Computed values

clean (-111)-oriented monoclinic ZrO2 surface, C atom (in C4H12HfN2; bonded to 3 H and N; one of 4 alike) of the adsorbed product of the step Hf(NMe2)3* → Hf(NMe2)2* + NMe2* (earlier: Hf(NMe2)4 dissociates at its bond to NMe2), θ = 0.75 nm⁻²
functional: HSE06 ΔSCF on r2SCAN+rVV10 geometries
remark: not checked against measurements; the product may have lower forms
C 1s binding-energy shift relative to gas-phase Hf(NMe2)4 (C bonded to 3 H and N), averaged over 8 atoms of this kind: -0.02 eV

the second transition state in the aqueous cleavage of the Ge-O bond of Ge(OH)F2-OSiH3 (a cluster model of SiGe's oxide) by HF, 3 further explicit waters, etchant at 1 mol/L, associative path; at this point: Ge-O forms and H transfer
functional: B3LYP-D4/C-PCM
Ge–O_LG distance (LG: leaving group): 1.780 angstrom
imaginary-mode frequency ν_i (magnitude): 82 cm-1
incipient Ge–O bond length: 2.973 angstrom
entering group–reaction centre–leaving group angle: 173 degrees

amorphous Ga-Zn-O with Ga:Zn = 1:5, Ga atom (bonded to 4 O at 1.83 to 1.89 Å), quenched sample no. 3, free of defects
functional: r2SCAN with semicore states
remark: such values missed their lab check; a learned potential made the glass
C_Q(⁷¹Ga): -13.7 MHz

Si2N2O (space group Cmc21), Au migration by the interstitial mechanism, path: the lowest for long-range travel along one line, charge +1
functional: r²SCAN
remark: not checked against measurements
lowest principal value of the elastic dipole difference, saddle point minus orientation-averaged ground state (positive = expansive): 0.3 eV
intermediate principal value of the saddle-point elastic dipole tensor relative to the orientation-averaged ground state (positive = expansive): 3.5 eV
highest principal value of the activation elastic dipole tensor (saddle point minus orientation-averaged ground state, positive for expansion): 8.8 eV

F-terminated Ge(100)-(2×1) (one F per dimer atom), etch step (*Ge)2(*GeF)GeF + Cl2(g) → (*Ge)2GeClF + *GeClF (Cl2 breaking the Ge-Ge dimer bond), 1.28 nm² surface cell
functional: HSE06-D3(BJ)//r2SCAN+rVV10
remark: not checked against measurements
ΔE_ads prior to reaction (< 0 when bound): -0.21 eV
reaction energy from separated reactants to product: -3.30 eV

an antiparallel bilayer of CdI2-type ZnBr2 on PtSe2 sliding from AbC AcB to AbC BaC stacking, sites lettered from the bottom, anions in capitals, strained to a common lattice
functional: optB86b-vdW
remark: not checked against measurements
lattice constant: 3.719 angstrom
change in the vacuum-to-vacuum electric potential difference, top minus bottom: -94.6 mV
reversible 2D polarisation P_⊥ (half the absolute change in perpendicular dipole moment per unit area): 0.419 pC/m

HF2⁻ attack on a Zr(OH)F2-OZr(OH)3 cluster representing ZrO2 with Zr–O bond rupture in aqueous medium, microsolvated by 3 extra waters, 1 mol/L etchant, metal binds the entering ligand first
functional: r2SCAN-D4/SMD//B3LYP-D4
remark: this method missed its lab check; includes the metal's uptake of water; the metal may hold too few waters; forms with a further bridge, which can be much lower, were left out
Gibbs free energy of the product complex relative to the separated reactants at 25 °C: -151.4 kJ/mol

8-cation-layer unsupported (100) slab of polar Pmn2_1 HfO2, Miller indices referred to a 3.4 × 5.1 × 3.8 Å cell, 3 H2O adsorbed per 39 Å² surface cell on each side
functional: r2SCAN+rVV10
remark: not checked against measurements
effective CN in cation plane 1, numbered from the surface inward and averaged over both faces: 6.2
effective CN in cation plane 2, numbered from the surface inward and averaged over both faces: 6.8
effective CN in cation plane 3, numbered from the surface inward and averaged over both faces: 6.7
effective CN in cation plane 4, numbered from the surface inward and averaged over both faces: 6.7

amorphous In-Ga-O with In:Ga = 1:2, Ga atom (neighbours O at 1.81, 1.88 and 1.94 Å; H at 1.53 Å; nearest metal Ga at 3.04 Å; 1.53 Å from the defect) at an O vacancy holding two H (charge 0; as two H on metals; the missing O was bonded to 2 Ga; nearest metals Ga at 1.7 Å, Ga at 1.9 Å, Ga at 2.6 Å, In at 3.4 Å and In at 3.5 Å)
functional: HSE06 ΔSCF on r2SCAN geometries
remark: not checked against measurements; a learned potential made the glass; includes a lasting rearrangement of the glass
Ga 2p XPS binding energy shift vs. the mean over Ga atoms in the defect-free film: 0.04 eV

amorphous In-Zn-O with In:Zn = 2:1, Zn atom (bonded to 5 O; to 4 O without the defect; 2.50 Å from the defect) at interstitial H (charge -1; as a hydroxyl; nearest metals Zn at 2.5 Å, Zn at 2.7 Å, In at 2.7 Å, In at 3.0 Å and In at 3.0 Å)
functional: LAK on r2SCAN geometries
remark: such values missed their lab check; a learned potential made the glass; the structure isn't a minimum in HSE06; it may ionize in a larger cell; metals trap two of the electrons, and in HSE06 such forms are almost never as stable as charge +1; includes a lasting rearrangement of the glass
C_Q(⁶⁷Zn): 22.4 MHz

a free-standing (101) film of 6 cation layers cut from tetragonal (P42/nmc) ZrO2, indexed on a 3.6 × 3.6 × 5.2 Å cell, bare, doped with 1 Ba for Zr and 1 O vacancy per 45 Å² cell, dopants in the outermost cation layer
functional: r2SCAN on r2SCAN+rVV10 geometries
remark: the same calculation in r2SCAN+rVV10 missed its lab check; includes the doped film's leaving its phase with the dopants in the middle
ΔE_seg(Ba) relative to the central layer, negative favors segregation: -2.359 eV per Ba

a single Cu adatom on Al(111) with Mn in a quarter of its top layer
functional: GGA-PBEsol
remark: not checked against measurements; the adatom is metastable, as it's lower once it enters or rearranges the surface; the adatom is partly embedded, or the surface buckles under it; the added element's arrangement is assumed
adatom migration barrier for hopping in the most favorable direction: 1.085 eV

4H-SiC (space group P63mc), Mg on Si's site next to vanadium (V, which isn't a vacancy) on Si's site, in its lowest form at each charge
functional: DD-r2SCAN
remark: not checked against measurements
P_min (q = 0), lowest principal value of the elastic dipole tensor P_ij (P > 0 for expansion): 9.6 eV
median of the three elastic dipole tensor eigenvalues for the defect with charge 0 (positive when the crystal tends to expand): 13.3 eV
elastic dipole tensor, max. principal value (q = 0, > 0 for expansion): 18.7 eV

aqueous cleavage of the Ge-Ge bond of GeH3-GeH3 (a cluster model of germanium) by water (helped by NH3), 1 M etchant, +3 explicit H2O, direct reaction, no adduct formed
functional: LC-ωPBE-D3(BJ)/SMD//B3LYP-D4
remark: this method missed its lab check
Gibbs free energy of the reactant complex relative to the separated reactants at 25 °C: 24.2 kJ/mol
ΔG‡ relative to separated reactants at 25 °C (TS1: Ge–O forming, Ge–Ge breaking, H transfer): 134.9 kJ/mol
free energy at 25 °C of the bond-cleaved intermediate with a new group on the centre, relative to the isolated reactants: 125.1 kJ/mol
relative Gibbs energy of TS2 (hydrogen transfer, 25 °C, separated reactants as zero): 140.5 kJ/mol
Gibbs free energy of the product complex relative to the separated reactants at 25 °C: 40.6 kJ/mol

amorphous Ga-Zn oxide (Ga:Zn = 1:1), Zn atom (bonded to 4 O and 1 H; to 5 O without the defect; 1.69 Å from the defect) at interstitial H (charge -1; as H on metal; nearest metals Zn at 1.7 Å, Zn at 1.7 Å, Ga at 3.1 Å, Ga at 3.2 Å and Ga at 3.4 Å)
functional: r²SCAN
remark: not checked against measurements; a learned potential made the glass; usually not the lowest form at this charge; without the cell's charged background, about 0.2 eV higher per unit of positive charge; with the core hole its sign may differ
initial-state zinc 1s core-electron binding energy minus its mean value in the film without defects: -0.26 eV
initial-state Zn 1s core-level binding energy shift relative to the same atom in the defect-free structure: -0.29 eV

amorphous In-Zn-O with In:Zn = 1:5, O atom (bonded to 4 Zn at 1.90 to 2.01 Å), quenched sample no. 6, free of defects
functional: r2SCAN with semicore states
remark: such values missed their lab check; a learned potential made the glass
NQCC C_Q for ¹⁷O: 0.96 MHz